Computed values

We ran HSE on Ca on Al's site next to Hf on Al's site in alpha-Al2O3 (R-3c) (charge +1, spin 1/2, about C1 symmetry, nucleus: O with 3 Al at 1.86 to 1.94 Å, 1 O at 2.12 Å and 1 Ca at 2.13 Å, 2.12 Å from the atom with the most spin) and found that its ¹⁷O A_iso is -71.7 MHz, its A_dip(¹⁷O) (A∥ = A_iso + 2A_dip) is -73.0 MHz, its electric quadrupole interaction constant eQV_zz/h of O-17 is -6.75 MHz, its quadrupole asymmetry parameter is 0.26, its Voronoi spin population of the atom is 0.436 electrons and its integrated s spin density inside the atomic PAW sphere is 0.012 electrons.
We ran r2SCAN on HSE06 geometries on Sc_Zr–V_O in baddeleyite (ZrO₂) (charge +2, spin 1/2, on the O site with 3 Zr at a mean 2.09 Å, about C1 symmetry, nucleus: O with 2 Zr at 2.05 to 2.18 Å and 1 Sc at 2.11 Å, 2.51 Å from the atom with the most spin) (remark: in a test radical the isotropic part was over 25% off the all-electron value) and found that its ¹⁷O A_iso is -31.2 MHz and its A_dip(¹⁷O) (A∥ = A_iso + 2A_dip) is -24.2 MHz.
We ran r2SCAN on HSE06 geometries on V_O–V_O in argutite (GeO₂) (charge +1, spin 1/2, about C2h symmetry, nucleus: O with 3 Ge at 1.86 to 1.97 Å, 1.97 Å from the atom with the most spin, mean of 4 alike) (remark: in a test radical the isotropic part was over 25% off the all-electron value) and found that its ¹⁷O A_iso is -51.4 MHz and its A_dip(¹⁷O) (A∥ = A_iso + 2A_dip) is -7.26 MHz.
When Ge on Hf's site in HfSiO4 (I41/amd) (charge +1, spin 1/2, about C1 symmetry, nucleus: O with 1 Si at 1.68 Å, 1 Ge at 1.93 Å and 1 Hf at 2.37 Å, 2.62 Å from the atom with the most spin) is calculated with r2SCAN on HSE06 geometries (remark: in a test radical the isotropic part was over 25% off the all-electron value), the ¹⁷O A_iso is -6.30 MHz and the A_dip(¹⁷O) (A∥ = A_iso + 2A_dip) is -3.85 MHz.
When Al_In–Mo_In in bixbyite In₂O₃ (Ia3̄) (charge +2, spin 1/2, on the In site with 6 O at a mean 2.18 Å and the In site with 6 O at a mean 2.19 Å, about C1 symmetry, nucleus: O with 1 Mo at 1.94 Å and 3 In at 2.28 to 2.38 Å, 1.94 Å from the atom with the most spin) is calculated with DD-PBE0 on HSE06 geometries, the ¹⁷O A_iso is -1.77 MHz, the A_dip(¹⁷O) (A∥ = A_iso + 2A_dip) is -7.58 MHz, the electric quadrupole interaction constant eQV_zz/h of O-17 is 2.41 MHz and the Voronoi spin population of the atom is 0.048 electrons.
We ran PBEsol on HSE06 geometries on Lu_Hf–Ti_Hf in m-HfO₂ (charge 0, spin 1/2, about C1 symmetry, nucleus: O with 3 Hf at 2.04 to 2.18 Å, 2.74 Å from the atom with the most spin) and found that its ¹⁷O A_iso is -5.51 MHz, its A_dip(¹⁷O) (A∥ = A_iso + 2A_dip) is -10.1 MHz, its electric quadrupole interaction constant eQV_zz/h of O-17 is -1.37 MHz and its Voronoi spin population of the atom is 0.065 electrons.
When S_O–Sn_Si in α-quartz SiO₂ (P3₂21) (charge +1, spin 1/2, about C1 symmetry, nucleus: O with 2 Si at 1.62 to 1.63 Å, 3.02 Å from the atom with the most spin) is calculated with HSE, the ¹⁷O A_iso is -15.6 MHz, the A_dip(¹⁷O) (A∥ = A_iso + 2A_dip) is -5.22 MHz, the electric quadrupole interaction constant eQV_zz/h of O-17 is -5.27 MHz, the quadrupole asymmetry parameter is 0.37, the Voronoi spin population of the atom is 0.034 electrons and the integrated s spin density inside the atomic PAW sphere is 0.002 electrons.
When Ca on Ga's site next to Zn on Ga's site in β-Ga2O3 (C2/m) (charge -1, spin 1/2, on the Ga site with 4 O at a mean 1.84 Å and the Ga site with 6 O at a mean 2.00 Å, about C1 symmetry, nucleus: O with 1 Ga at 1.86 Å, 1 Zn at 1.97 Å and 1 Ca at 2.24 Å, with the most spin) is calculated with r2SCAN on HSE06 geometries (remark: in a test radical the isotropic part was over 25% off the all-electron value), the ¹⁷O A_iso is -96.7 MHz and the A_dip(¹⁷O) (A∥ = A_iso + 2A_dip) is -109 MHz.
When Mn_Ti in rutile TiO₂ (charge +1, spin 2, about C1 symmetry, nucleus: O with 3 Ti at 1.94 to 1.99 Å, 4.13 Å from the atom with the most spin, mean of 4 alike) is calculated with r2SCAN on HSE06 geometries (remark: a lower, rearranged state exists; in a test radical the isotropic part was over 25% off the all-electron value), the ¹⁷O A_iso is -1.43 MHz and the A_dip(¹⁷O) (A∥ = A_iso + 2A_dip) is -1.37 MHz.
When Al_Y–N_O in cubic Y₂O₃ (Ia3̄) (charge +2, spin 1/2, on the Y site with 6 O at a mean 2.28 Å, about C1 symmetry, nucleus: O with 1 Al at 1.81 Å and 3 Y at 2.30 to 2.45 Å, 2.73 Å from the atom with the most spin) is calculated with PBEsol on HSE06 geometries, the ¹⁷O A_iso is -3.87 MHz, the A_dip(¹⁷O) (A∥ = A_iso + 2A_dip) is -2.81 MHz, the electric quadrupole interaction constant eQV_zz/h of O-17 is -1.83 MHz and the Voronoi spin population of the atom is 0.017 electrons.
When Sc_Hf–V_O in HfZrO₄ (Pc) (polar orthorhombic phase, Hf and Zr in alternate (001) planes, charge 0, spin 1/2, on the O site with 2 Hf and 1 Zr at a mean 2.11 Å, about C1 symmetry, nucleus: O with 2 Zr at 2.05 to 2.16 Å and 1 Hf at 2.10 Å, 4.84 Å from the atom with the most spin) is calculated with r2SCAN on HSE06 geometries (remark: in a test radical the isotropic part was over 25% off the all-electron value), the ¹⁷O A_iso is -10.5 MHz and the A_dip(¹⁷O) (A∥ = A_iso + 2A_dip) is -3.29 MHz.
We ran r2SCAN on HSE06 geometries on Tc_Ti in tetragonal SrTiO₃ (I4/mcm) (charge 0, spin 3/2, about C1 symmetry, nucleus: O with 2 Ti at 1.90 to 2.01 Å and 2 Sr at 2.67 to 2.70 Å, 4.3 Å from the atom with the most spin, mean of 4 alike) (remark: some of the distortion may be the host's own; in a test radical the isotropic part was over 25% off the all-electron value) and found that its ¹⁷O A_iso is -0.27 MHz and its A_dip(¹⁷O) (A∥ = A_iso + 2A_dip) is -0.37 MHz.
We ran r2SCAN on HSE06 geometries on F_O–Ga_Mg in MgO (charge +1, spin 1/2, about C4v symmetry, nucleus: O with 6 Mg at 2.07 to 2.11 Å, 4.66 Å from the atom with the most spin, mean of 4 alike) (remark: this charge is never the stable one; in a test radical the isotropic part was over 25% off the all-electron value) and found that its ¹⁷O A_iso is -4.37 MHz and its A_dip(¹⁷O) (A∥ = A_iso + 2A_dip) is -0.39 MHz.
When C_N–C_N in Si₂N₂O (Cmc2₁) (charge 0, spin 1, about C1 symmetry, nucleus: O with 2 Si at 1.62 Å, 2.77 Å from the atom with the most spin) is calculated with HSE, the ¹⁷O A_iso is -13.0 MHz, the A_dip(¹⁷O) (A∥ = A_iso + 2A_dip) is 1.19 MHz, the electric quadrupole interaction constant eQV_zz/h of O-17 is -5.06 MHz, the quadrupole asymmetry parameter is 0.15, the Voronoi spin population of the atom is 0.030 electrons and the integrated s spin density inside the atomic PAW sphere is 0.003 electrons.